{"compound": "Sr₂MgCd₃In₂Sn₂", "space_group": "C2, no. 5", "method": "PBEsol", "mean bond length at the Mg site for 4-fold coordination [Å]": 2.871, "mean bond length at the Cd site for 4-fold coordination [Å]": 2.889}
{"compound": "Mg₅ZnS₂Se₂Te₂", "space_group": "P1, no. 1", "method": "r²SCAN", "mean bond length at the Mg site for 4-fold coordination [Å]": 2.612}
{"compound": "MgZnCd₂Te₄", "space_group": "Pm, no. 6", "method": "r²SCAN", "mean bond length at the Mg site for 4-fold coordination [Å]": 2.778, "mean bond length at the Zn site for 4-fold coordination [Å]": 2.682}
{"compound": "MgZn₃Si₂O₈", "space_group": "Cm, no. 8", "method": "HSE06", "mean bond length at the Mg site for 4-fold coordination [Å]": 2.044, "mean bond length at the Zn site for 4-fold coordination [Å]": 2.065}
{"compound": "MgZnSSe", "space_group": "Cc", "method": "r²SCAN", "mean bond length at the Mg site for 4-fold coordination [Å]": 2.506, "mean bond length at the Zn site for 4-fold coordination [Å]": 2.404}